Calculated properties

Task: estimate the HISS + transition-state theory with a kT/h prefactor result for a gallium dangling bond back-bonded to three nitrogen atoms near the interface of SiO$_{2}$ on polar GaN faces (0.7 Å into the GaN from interface 1, the Ga face, (0001), of GaN against SiO2, total charge 0, reaction: among the atoms of Ga-H + H2O, a step that breaks Ga-H and O-H and forms Ga-O, Ga-H and H-H) (remark: one path at one site in one model; a more direct path may be much lower; not checked against measurements).
Answer: log10 of the forward rate constant (s⁻¹) from the ZPE-corrected barrier at 125 °C -0.1 and log10 of the forward rate constant (s⁻¹) from the ZPE-corrected barrier at 400 °C 5.4

Task: estimate the r2SCAN+rVV10 result for wurtzite AlN co-doped with Mg (25% of cation sites) and V (12.5% of cation sites) (no applied stress, one quasirandom Al$_{30}$Mg$_{12}$V$_{6}$N$_{48}$ supercell, single-domain homogeneous reversal by way of the h-BN-type structure).
Answer: mean anion shift relative to the cation sublattice 1.157 angstrom and effective charge of an anion over its travel -3.03 e

Q: What does r2SCAN give for an In atom (with a share of the trapped electrons; neighbours O at 2.14, 2.22, 2.22 and 2.29 Å; nearest metal In at 3.04 Å; 1.91 Å from the defect) at an O vacancy (charge 0; the missing O was bonded to 4 In; nearest metals In at 1.9 Å, In at 2.0 Å, In at 2.4 Å, In at 2.5 Å and In at 3.6 Å) in amorphous In2O3 (remark: a learned potential made the glass; it may ionize in a larger cell)?
A: The excess s-electron population in the atomic sphere over that of the same atom in the absence of the defect is 0.16.

Q: What does LAK on r2SCAN geometries give for an In atom (bonded to 5 O; 3.67 Å from the defect) at interstitial H (charge -1; as H on metal; nearest metals Zn at 1.8 Å, In at 2.0 Å, In at 3.3 Å, In at 3.3 Å and In at 3.4 Å) in amorphous In-Zn-O with In:Zn = 5:1 (remark: such values missed their lab check, which had only other elements; a learned potential made the glass; usually not the lowest form at this charge)?
A: The ¹¹⁵In NMR quadrupolar coupling parameter C_Q is 307 MHz.

Q: What does HSE06 ΔSCF on r2SCAN+rVV10 geometries give for a C atom (in C7H17HfN2O2; bonded to 3 H and C; one of 2 alike) of the adsorbed product of the step O-Hf(NEtMe)3* + HCOOH → O-Hf(NEtMe)2(O2CH)* + HNEtMe (earlier: Hf(NEtMe)4 binds at O-H and loses NEtMe as HNEtMe) on α-cristobalite SiO$_{2}$(101) surface with 4.9 single silanol groups per nm² (adsorbate coverage of 0.61 per nm²) (remark: its lab check passed, but had no case like this; the product may have lower forms)?
A: The C 1s binding energy (referenced to the vacuum level of the adsorbate-free surface, calibrated to one measured line) is 289.83 eV.

Q: What does RPBE on r2SCAN+rVV10 geometries give for a wurtzite AlN(0001) capacitor with short-circuited Pt(111) electrodes (8 cation planes thick, fcc Pt strained to fit the film, abrupt single-domain model, with 1/3 N removed and 1/3 O added for each outermost cation at its top interface, at the top electrode) (remark: the same calculation in r2SCAN+rVV10 missed its lab check; an electrode reconstructed; includes any change in the interface's bonding)?
A: The change in electron Schottky barrier height on polarization reversal (P away from minus toward the electrode) is 0.65 eV.

Q: What does rev-vdW-DF2 give for the reaction HCOOH* → CHOH* + O* on Mo(321) precovered with 1.8 acac per nm² (1.67 nm² cell, acac: acetylacetonate) (remark: not checked against measurements; the layer has a lower arrangement that the search missed)?
A: The reaction energy relative to isolated adsorbed species, without coadsorbate interactions is -1.13 eV.

Task: estimate the G0W0@ωB97X-D3(BJ)//ωB97X-D3(BJ) result for gaseous Ta(SH) (name: (sulfanyl)tantalum) (remark: not checked against measurements; a ground state's spin is unsure).
Answer: ionisation energy of occupied level 7, counted from the highest, degenerate levels grouped 14.1 eV and ionisation energy of occupied level 8, counted from the highest, degenerate levels grouped 22.0 eV